Calculated properties

At the PBEsol (partly with r2SCAN force constants) + T-matrix and Boltzmann transport level, Mn on Ga's site in beta-Ga2O3 (space group C2/m) (octahedral Ga site, neutral, 4 unpaired electrons, 1e20 defects/cm³) (remark: the same calculation in r2SCAN missed its lab check; leaves out scattering by the defect's spin or reorientation; the longest shear waves are probably too slow) shows an avg. phonon-defect scattering rate (ΔM only, f = 1 THz) of 0.0041 ns⁻¹. At the r2SCAN ΔSCF on r2SCAN+rVV10 geometries level, a Cl atom (bonded to Si of the surface) of reacted BCl3 (split into BCl2F (with F from the slab, with no bond to the surface) and Cl (on Si)) on Si(111), with one F on each top Si atom (coverage 0.87 per nm²) (remark: its lab check passed, but had no case like this; an idealized termination; other products may be lower) shows a Cl 2p3/2 BE (vs. E_vac of the adsorbate-free surface, one-point calibration to experiment) of 205.32 eV. According to DFT (PBEsol), Mo migration in bulk fcc Rh (remark: the same calculation in r2SCAN missed its lab check) has a migration energy of the substitutional molybdenum–rhodium vacancy complex of 2.26 eV. At the G0W0@ωB97X-D3(BJ)//ωB97X-D3(BJ) level, gaseous TaCl4(O2CH) (name: tetrachloro(formato)tantalum) (remark: not checked against measurements) shows a binding energy of the occupied level numbered 7 from the HOMO, degenerate sets counted once of 13.3 eV, a binding energy of the occupied level numbered 8 from the HOMO, degenerate sets counted once of 13.4 eV, a binding energy of the occupied level numbered 9 from the HOMO, degenerate sets counted once of 13.4 eV, a binding energy of the occupied level numbered 10 from the HOMO, degenerate sets counted once of 14.0 eV, a binding energy of the occupied level numbered 11 from the HOMO, degenerate sets counted once of 14.3 eV and a binding energy of the occupied level numbered 12 from the HOMO, degenerate sets counted once of 14.4 eV. According to DFT (r2SCAN), an Ag-for-Ge substitution in rutile GeO₂ (net spin moment: 2 μB for charge -1, 1 μB for charge -2) has a total mass-weighted distortion ΔQ (-1/-2) of 1.14 amu^½ Å and a ΔR_max between charge states -1 and -2 of 0.10 Å. At the ωB97X-D3(BJ) level, the oxidative addition Pt(CH₃)₂(CO)(g) + CH₄(g) → PtH(CH₃)₃(CO)(g) (remark: a species has a lower, rearranged form) shows a r_C–H (broken bond, product geometry) of 2.50 Å, a residual C···H Mayer bond order in the product after cleavage of that bond of 0.06, a r_Pt–C (new bond, product geometry) of 2.13 Å, a Mayer bond order (MBO) of the newly formed Pt–C bond in the product of 0.82, a r_Pt–H (new bond, product geometry) of 1.58 Å and a Mayer bond order (MBO) of the newly formed Pt–H bond in the product of 0.86. According to HSE06 at r2SCAN's lattice, a B-for-Si substitution neighboring a Be-for-Si substitution in 4H-SiC (space group No. 186) (4H polytype, charge -1, C1 symmetry, local vibrational mode: the 2nd highest of 3, mostly of atoms other than the defect's B and Be, in a phonon gap) (remark: its lab check passed, but had no case like this) has a vibrational frequency in the harmonic approximation of 719 cm-1. According to r2SCAN on HSE06 geometries, a substitutional Al atom neighboring a substitutional S atom in Ge-I (at the measured lattice, charge 0, spin 1/2, about C3v symmetry, nucleus: Al with 1 S at 2.41 Å and 3 Ge at 2.46 Å, part of the defect, 3.95 Å from the atom with the most spin) (remark: the cell is far too small for this state; sensitive to the k-mesh; the isotropic part lacks core polarization) has a ²⁷Al isotropic hyperfine coupling constant of 4.49 MHz and a ²⁷Al anisotropic hyperfine constant b (A∥ = a + 2b) of 0.96 MHz. At the transition-state theory on rev-vdW-DF2 with r2SCAN+rVV10's prefactor level, a single Al adatom on bare WC(0001), ending in W (remark: the same calculation in r2SCAN+rVV10 missed its lab check on barriers) shows a k_hop per path along the easiest direction (T = 25 °C) of 1.1e+10 s⁻¹, a k_hop per path along the easiest direction (T = 100 °C) of 3.4e+10 s⁻¹ and a k_hop per path along the easiest direction (T = 250 °C) of 1.3e+11 s⁻¹. According to DFT (r2SCAN), a Ga atom (bonded to 4 O; 3.36 Å from the defect) at interstitial H (charge -1; as H on metal; nearest metals Zn at 1.6 Å, Zn at 1.8 Å, Ga at 3.1 Å, Ga at 3.2 Å and Zn at 3.3 Å) in amorphous Ga-Zn oxide (Ga:Zn = 1:1) (remark: not checked against measurements; a learned potential made the glass; usually not the lowest form at this charge; without the cell's charged background, about 0.2 eV higher per unit of positive charge; with the core hole its sign may differ) has an initial-state chemical shift of the Ga 1s binding energy from its mean in the defect-free film of -0.27 eV and an initial-state Ga 1s core-level binding energy shift relative to the same atom in the defect-free structure of 0.04 eV. At the G₀W₀@r2SCAN + r2SCAN+rVV10 relaxation energies level, an Au-for-Mo substitution in 2H-MoSe₂ (remark: spin-orbit coupling matters here, and is left out; less sure for a partly filled d or f shell; not converged with the cell's size; not checked against measurements) shows a (0/1+) charge transition level above the VBM of 0.16 eV. According to rev-vdW-DF2//r2SCAN+rVV10, the reaction Br* + H* → HBr(g) (recombinative desorption) at the two atoms of the upper terrace's last dimer (Ge-Br and Ge-H) on otherwise clean Si(001)-2×1 with rebonded SB steps (4.73 nm² cell) (remark: r2SCAN+rVV10 missed its lab check on barriers; a structure isn't fully relaxed; no saddle was found; the steps were kept buckled, though a level form with spins is lower in some methods) has a reaction barrier of 1.78 eV. At the PBE0-D3(BJ)//ωB97X-D3(BJ) level, the gas-phase dissociative ionization e⁻ + AlCl2(iPr-amd) → AlCl(iPr-amd) + Cl⁺ + 2 e⁻ (iPr-amd: N,N'-diisopropylacetamidinato) (remark: not checked against measurements) shows a thermodynamic threshold (T = 0 K) of 18.24 eV. At the rev-vdW-DF2 level, the reaction H2* + Cl* → HCl* + H* on Si-terminated C54-TiSi2(111) precovered with 10.3 Cl per nm² (in-plane cell area 1.36 nm²) (remark: not checked against measurements; the surface itself rearranges; the layer rearranges into a lower form than its reference; an adsorbed state may be short-lived; the layer has a lower arrangement that the search missed; may include a further rebuilding of the surface) shows a reaction energy relative to isolated adsorbed species, without coadsorbate interactions of 0.24 eV. According to PBEsol ΔSCF on r2SCAN+rVV10 geometries, a C atom (bonded to H and 2 O) of intact adsorbed HCOOH on fluorinated wurtzite-phase ZnO(10-10) carrying 11.9 F/nm² (adsorbed at a surface density of 0.75 × 10¹⁴ per cm²) (remark: not checked against measurements; the surface is metastable, as it has a lower form; at best metastable, as a reacted form is lower; less sure, as electrons probably drifted into a level that the hole pulls down) has a C 1s core-level shift relative to C bonded to H and 2 O in gas-phase HCOOH of -0.25 eV. At the RPBE//rev-vdW-DF2 level, CH₃CHOH* on tmm-precovered Ru(0001) (2.9 tmm/nm²) (1.02 nm² cell, tmm: trimethylenemethane) (remark: the same calculation in rev-vdW-DF2 missed its lab check on clean surfaces) shows an energy of formation from CH₄(g), H₂O(g) and H₂(g) of 4.12 eV and a shift in adsorption energy vs. the clean surface (positive if weaker) of 1.65 eV.